First-principles data

## monoclinic hafnia (P2_1/c), boron in an interstitial position (B(i)), net spin 0 μB at charge +3 and 1 μB at charge +2, in a metastable form at charge +2
HISS results
remark: one charge is never the lowest (negative U); this method missed its lab check
ε(3+/2+) − Ev: 5.74 eV
Ec − ε(3+/2+): 0.83 eV